According to r2SCAN+rVV10, MoCl5 adsorbed on fluorinated wurtzite ZnO(10-10), with 11.9 F per nm² (coverage 0.75 per nm², intact) (remark: partly dissociated, with a bond stretched by over 18%; the surface is metastable, as it has a lower form; at best metastable, as a reacted form is lower in r2SCAN+rVV10; a bond of the surface opens) has a min. d(Cl–Zn), adsorbate Cl to surface Zn of 2.22 Å, a min. d(Mo–O), adsorbate Mo to surface O of 1.68 Å and a largest change in Mo–Cl bond distance upon adsorption of 0.501 Å.